Computed values

We ran SevenNet-0 (machine-learned potential) on the (010) surface of Zr2SiGe (space group Pmn21) (14.0 Å film) and found that its specific surface energy is 1.84 J/m2.

When a (001)-oriented surface of LaNbO4 (space group I4_1/a, tetragonal) (11.7 Å slab) is calculated with DFT-PBE, the specific surface energy is 0.62 J/m2.

We ran PET-OMAD-S (machine-learned potential) on a (11-20)-oriented surface of CSi3 (space group P3m1, trigonal) (8.4 Å slab) and found that its specific surface energy is 0.78 J/m2.

We ran DFT-r2SCAN on a (010)-oriented surface of Cu2S3Sn (space group Cc, monoclinic) (11.3 Å slab) (remark: doubtful: it includes the strain energy of another functional's geometry) and found that its specific surface energy is 0.51 J/m2.

When a (11-20)-oriented surface of ordered Cd0.5Zn0.5Te (space group P3m1, trigonal) (8.8 Å slab) is calculated with WC (remark: doubtful: it includes the strain energy of another functional's geometry), the specific surface energy is 0.22 J/m2.

We ran WC on the (0001) surface of Al2S3 (space group R-3c) (10.9 Å film) (remark: doubtful: it includes the strain energy of another functional's geometry) and found that its specific surface energy is 0.25 J/m2.

We ran MACE-MPA-0 (machine-learned potential) on a (010)-oriented surface of Mo2NbW2 (space group Fmmm, orthorhombic) (9.0 Å slab) and found that its specific surface energy is 2.91 J/m2.

We ran DFT-PBEsol on the (110) surface of CdHgTe2 (space group Pmc21) (11.9 Å film) and found that its specific surface energy is 0.19 J/m2.

We ran SevenNet-l3i5 (machine-learned potential) on the (100) surface of GaPO4 (space group I-4) (9.9 Å film) and found that its specific surface energy is 0.84 J/m2.

When a (110)-oriented surface of CsCl-type AlRu (8.4 Å slab) is calculated with WC (remark: doubtful: it includes the strain energy of another functional's geometry), the specific surface energy is 2.49 J/m2.

When the (10-11) surface of Li6TeO6 (space group R-3) (5.0 Å film) is calculated with DFT-PBEsol (remark: doubtful: it includes the strain energy of another functional's geometry), the specific surface energy is 0.52 J/m2.

We ran SevenNet-0 (machine-learned potential) on a (010)-oriented surface of AgAl5Cu4 (space group Cm, monoclinic) (4.1 Å slab) and found that its specific surface energy is 0.94 J/m2.